Calculated properties

Crystal  System  Theory  Remark  Result
Al2O3 on (001) silicon  Al atom (bonded to 5 O at 1.77 to 2.04 Å; 2.6 Å from the defect's centre; 2.0 Å into the amorphous Al2O3 from the interface) at an O vacancy with added 2 H (charge 0; 0.2 Å into the Si from the interface) in a stack  PBEsol ΔSCF on HSE06 geometries  atoms' shifts narrowly missed their lab check; one small model of the interface; includes a wider rearrangement of the stack; the frozen core made Al's shifts 12% off in test molecules  Al 2p BE shift vs. the same atom without the defect 0.08 eV; Al 2p core-level shift in the initial-state approximation, with respect to the same atom in the absence of the defect 0.10 eV; final-state (screening) contribution to the Al 2p binding energy shift relative to the same atom in the defect-free structure -0.02 eV
amorphous Al2O3 between TaN(001) electrodes  Al atom (bonded to 6 O at 1.83 to 2.06 Å; 5.4 Å into the amorphous Al2O3 from the electrode's outer plane) in a stack  r²SCAN ΔSCF  atoms' shifts narrowly missed their lab check; one small model of the interface; the stack has a lower, rebuilt form; the shift's zero is unsure by a few tenths of an eV; the frozen core made Al's shifts 12% off in test molecules  Al 2p core-electron binding energy shift (ΔCEBE), zeroed at the mean for amorphous Al2O3 lying 3 to 5.5 Å from the metal 0.53 eV